| Crystal | Space group | System | Method | Result |
|---|---|---|---|---|
| TiMo3S4Se4 | P3m1 | - | HISS | calculated direct band gap 1.664 eV |
| Y4Sb3S | Pmm2 | +1% isotropic strain within the (100) plane | GGA-PBEsol | N(E) within ~0.2 eV of EF 0.368 states/eV per atom; E(ε) − E(0) 2.054 meV atom⁻¹; average in-plane stress (tensile positive) 1.227 GPa |
| SrNiPtSn2 | P4/nmm | - | GGA-PBEsol | N(E) within ~0.2 eV of EF 0.554 states/eV per atom |
| PbSn2HgS4 | P2/m | - | LDA | calculated band-gap energy 0.00 eV |
| Rb2K2Cd2SnSi | Amm2 | - | MACE-MPA-0 (machine-learned potential) | mean atomic volume 37.8 Å³ per atom |
| In4GaAlAs6 | Cm | - | PBE0 | calculated direct band gap 1.353 eV |
| ordered Zn0.25Hg0.75P2 | C2/m | +0.75% isotropic strain within the (100) plane | LDA | calculated band-gap energy 0.00 eV |
| YOs2Ge2 | I4/mmm | - | MACE-MPA-0 (machine-learned potential) | formation energy from the elements -0.39 eV/atom |
| TaSi3C4 | Amm2 | pressurized to 3 GPa | HSE | N(E) within ~0.2 eV of EF 0.181 states/eV per atom |
| Ruddlesden–Popper Li2SrNb2O7 | I4/mmm | - | HSE | calculated band-gap energy 3.00 eV |
| PdNb2S6 | C2/m | uniaxially strained by +1% along [010] | r²SCAN+rVV10 | N(E) within ~0.2 eV of EF 0.123 states/eV per atom |
| PbI2 | - | 2D form, in-plane εxx = εyy = +1% | WC | directionally averaged hole effective mass (harmonic mean) 1.207 m_0; E(ε) − E(0) 0.670 meV atom⁻¹; average in-plane stress σ2D (+ tensile, − compressive) 0.180 N/m |
| Ti2Al2C3 | C2/m | +2.25% shear, axes [001] and [010] | WC | N(E) within ~0.2 eV of EF 0.394 states/eV per atom |
| ZrCoNiCu | Pmmm | keeping the TiCoNiCu lattice | GGA-PBEsol | N(E) within ~0.2 eV of EF 0.189 states/eV per atom; Fermi-surface average of vF 3.930 10⁵ m/s; GH 120.7 GPa; Young's modulus (Voigt–Reuss–Hill average) 318.8 GPa; largest local spin magnetic moment μ_spin 0.000 Bohr magnetons; Poisson's ratio νH in the Hill approximation 0.320 |
| Sn3SSeTe | Imm2 | - | PET-OMAD-S (machine-learned potential) | formation energy from the elements -0.37 eV/atom |
| CaAu2SiS4 | I222 | - | LDA | calculated band-gap energy 1.51 eV |